Calculated properties

Calculations on indium(III) arsenide (InAs) (F4̄3m, #216) (in tension along [221], other stresses relaxed) with r2SCAN yield a shortest In-As distance (among the unstrained crystal's neighbours, at the highest stress) of 2.64 Å and a longest In-As distance (among the unstrained crystal's neighbours, at the highest stress) of 2.99 Å.